r²SCAN + T-matrix predicts that a hydrogen atom occupying a carbon lattice site in 3C-silicon carbide (charge state +1, H relaxed off-center, resembling an interstitial–vacancy pair) (remark: not checked against measurements; the defect's scattering is probably a little low; a weak resonance can come from the cell's size) has a resonant phonon-scattering frequency of 4.5 THz.